Simulation summary

With r²SCAN, we obtain for ThOs2B2 [Fddd, no. 70] a resistivity times mean free path along worst axis of 29.4 ×10⁻¹⁶ Ω m².
With r²SCAN+rVV10, we obtain for Ag3OsI2Br6 [C2/m, no. 12] a formation energy of -0.28 eV per atom.
With r²SCAN, we obtain for Pd2Au2Zn7 [C2/m, no. 12] a nearest neighbours (Zn–Zn) of 2.39 Å, a nearest neighbours (Pd–Zn) of 2.58 Å and a nearest neighbours (Au–Zn) of 2.65 Å.
Calculations on HgCrAsO6 [P312, no. 149] with r²SCAN+U yield a formation energy of -1.29 eV per atom.